DFT results

[DFT (LDA)] Mg2CdZnSe4 (Cm), (010) surface, 6.3 Å film: IP = 6.20 eV
[DFT (LDA)] CaH2PbO2Br2 (Cm), (010) surface, 7.8 Å film: IP = 6.20 eV
[DFT (PBEsol)] TiGeO4(110) slab (#12), 7.0 Å film: IP = 7.62 eV
[HSE12s] Mg2Cd3S4Se (R3m), (11-20) surface, 8.2 Å film: IP = 6.67 eV
[hybrid DFT (HSE06)] BeH2(110) slab (#122), 11.1 Å film: IP = 8.45 eV
[DFT (r2SCAN)] Zn2MgN2(10-11) slab (#164), 5.1 Å film: IP = 3.76 eV
[hybrid DFT (HSE06)] Ti3MgO6, thin (11-20)-oriented layer, about 8 Å thick (on the ordered crystal's own axes): IP = 4.44 eV
[mTASK] In4RbI5, thin (100)-oriented layer, about 11 Å thick ({310} on the underlying cubic axes), with Tl for the outermost In (remark: doubtful: the run may have ended in a false, metastable or unconverged electronic or spin state): IP = 4.43 eV